Simulation summary

We ran harmonic free energies on optB88-vdW//rev-vdW-DF2 on NH$_3$* on Al/Cu-terminated θ-CuAl$_2$(101) (periodic surface cell of 1.41 square nanometres) (remark: not checked against measurements; rough, and ignores reactions) and found that its θ$_{eq}$(200 °C, 10 Pa NH$_3$) is 0.0 per nm², its θ$_{eq}$(300 °C, 10 Pa NH$_3$) is 0.0 per nm² and its θ$_{eq}$(400 °C, 10 Pa NH$_3$) is 0.0 per nm².